Calculations on MnTi2GeO6 (R3) with r2SCAN+U yield a single-axis rms displacement u_rms (Mn, 0 K) of 0.049 Å, a single-axis rms displacement u_rms (Ti, 0 K) of 0.042 Å, a single-axis rms displacement u_rms (Ge, 0 K) of 0.041 Å and a single-axis rms displacement u_rms (O, 0 K) of 0.059 Å.